Within DFT-r2SCAN, As1 Cs1 Rb2 (Fm$\bar{3}$m) is found to have a V/N of 39.1 Å³/atom.

Within DFT-r2SCAN, NiIn4C2 (P-3) is found to have an enthalpy of formation of -0.05 eV per atom.

Within DFT-r2SCAN, In1 La1 N5 Sc3 (P3) is found to have a D$_{calc}$ of 5.51 g cm⁻³, an E$_{compound}$ − E$_{competing}$ phases of 114 meV atom⁻¹, a crystal binding energy relative to isolated atoms of 5.76 eV per atom and a DOS(E$_{F}$) of 0.04 per eV per atom.

Within r2SCAN+rVV10, chromium arsenide (Fm$\bar{3}$m) is found to have a maximum magnetic moment on an individual atom of 3.03 Bohr magnetons, a μ_0M_s of 1.05 T, a spin polarization ratio at the Fermi energy (absolute value) of 77 % and an energy gain of the FM state over the most stable alternative spin configuration of 13.3 meV per magnetic atom. In the lab, CrAs (MnP type, Pnma) shows an ordered moment of 1.7 μB (for Cr, double-helical magnetic order). In the lab, CrAs (zincblende, F-43m) shows a saturation magnetisation of 0.704 T.

Al1 Cu5 Si1 (P2$_{1}$/m) was studied in DFT-r2SCAN, where its D$_{calc}$ equals 7.40 g cm⁻³, its crystal binding energy relative to isolated atoms equals 4.07 eV per atom and its DOS(E$_{F}$) equals 0.245 per eV per atom.

Within DFT-r2SCAN, O4 Ti1 Tl4 (P$\bar{1}$) is found to have a D$_{calc}$ of 8.34 g cm⁻³, an E$_{compound}$ − E$_{competing}$ phases of 34 meV atom⁻¹ and a crystal binding energy relative to isolated atoms of 4.28 eV per atom.

Within DFT-r2SCAN, Ag1 Cu2 In3 (Fmm2) is found to have a total magnetic moment per atom of 0.00 μ_B/atom.

Au2 Hf1 O5 (Fdd2) was studied in DFT-r2SCAN, where its V/N equals 13.4 Å³/atom.

N3 Ni1 Ti2 V2 (Cmcm) was studied in DFT-r2SCAN, where its maximum magnetic moment on an individual atom equals 0.63 Bohr magnetons, its μ_0M_s equals 0.00 T, its spin polarization ratio at the Fermi energy (absolute value) equals 0.00 % and its energy gain of the FM state over the most stable alternative spin configuration equals -7 meV per magnetic atom.

Co1 Mo1 Ni2 O6 (Pna2$_{1}$) was studied in r2SCAN+U, where its D$_{calc}$ equals 5.69 g cm⁻³ and its E$_{compound}$ − E$_{competing}$ phases equals 29 meV atom⁻¹.

Within DFT-r2SCAN, Au2 O5 Ru1 (P2$_{1}$/c) is found to have a V/N of 12.0 Å³/atom.

Within r2SCAN+U+rVV10, F2 Se1 V1 (P2$_{1}$/c) is found to have a V/N of 16.9 Å³/atom.

K1 Mn1 O6 Ru1 Sr1 (F$\bar{4}$3m) was studied in DFT-r2SCAN, where its maximum magnetic moment on an individual atom equals 2.35 Bohr magnetons, its μ_0M_s equals 0.01 T and its energy gain of the FM state over the most stable alternative spin configuration equals -202 meV per magnetic atom.

Within the RPA on formation and cohesion (on r2SCAN's orbitals), C1 N2 Ta1 Ti2 (Immm) is found to have an atomisation energy per atom within the random phase approximation (RPA) of 7.00 eV per atom.

Within DFT-r2SCAN, YPt4In (F-43m) is found to have a shear modulus μ of 58 GPa and a Young's modulus E of 158 GPa.

Within r2SCAN+rVV10, Cu1 Mn1 P2 Zn1 (Pnma) is found to have a V/N of 15.2 Å³/atom.

Within DFT-r2SCAN, the (10$\bar{1}$0) Hf2 Ni9 Zr1 surface (P6$_{3}$/mmc) (no spin) is found to have an E$_{surf}$ of 2.34 J/m2.

Cu2 O3 Pb1 (C2/c) was studied in r2SCAN+U, where its D$_{calc}$ equals 7.76 g cm⁻³.

Within DFT-r2SCAN, InWN2 (P-6m2) (no spin) is found to have a theoretical E$_{g}$ of 0.00 eV.

In1 N1 Zr1 (R$\bar{3}$m) was studied in DFT-r2SCAN, where its enthalpy of formation equals -1.13 eV per atom.

Ge1 O5 Si1 Zn1 (P$\bar{1}$) was studied in DFT-r2SCAN, where its theoretical smallest direct gap equals 4.08 eV.

Cu2MgO4 (Fd-3m) was studied in r2SCAN+U, where its enthalpy of formation equals -1.26 eV per atom.

Within r2SCAN+DMFT at 600 K with J = 1.25 eV and a fixed double counting, Co3 Mo8 N12 (P$\bar{3}$1m) (j: 1.25, double counting: fixed, bands: r2scan, kelvin: 600) is found to have a magnetic-ion contribution to the states at the poorer edge of the DMFT gap (0 if there is no gap or a wide band sets it) of 0.00 %.

Within r2SCAN+U, Ni1 O5 Si2 (P1) is found to have a V/N of 14.2 Å³/atom.

CuIn3Si2 (Cmcm) was studied in DFT-r2SCAN, where its V/N equals 21.7 Å³/atom.

BaPt2Si2 (I4/mmm) was studied in DFT-r2SCAN, where its bulk modulus K equals 50 GPa.

Within r2SCAN+rVV10, F8 Ge1 Pt1 (C2/c) (no spin) is found to have a V/N of 11.9 Å³/atom.

Ba1 Bi1 Cu1 F7 (P$\bar{1}$) was studied in DFT-r2SCAN, where its D$_{calc}$ equals 6.03 g cm⁻³ and its crystal binding energy relative to isolated atoms equals 4.28 eV per atom.

Ti4Cd3B6 (P-6m2) (plane: (0 0 1), along: 1 0 0) was studied in DFT-r2SCAN, where its ideal shear strength on the (001) plane along the a axis equals 3.4 GPa and its shear strain at peak stress equals 6 %.

Within r2SCAN+U, Fe6 Ga1 In3 Mn1 O18 Ti1 (P3) (remark: the magnetic order is undecided) is found to have a total magnetic moment per atom of 0.17 μ_B/atom.

the (100) B6 Co20 Ni3 surface (Fm$\bar{3}$m) was studied in DFT-r2SCAN, where its E$_{surf}$ equals 2.67 J/m2.

Within DFT-r2SCAN, Cu1 Ga2 N4 V1 (Pmn2$_{1}$) is found to have a theoretical smallest direct gap of 0.92 eV.